Calculated properties

r2SCAN+D3(BJ) run on InAlSe3 (R3m) finished: average electron effective mass = 0.17 m0
DFT-HSE06 run on Ba2H2O2BrCl (P3m1), 2 + 2 superlattice finished: average electron effective mass = 0.40 m0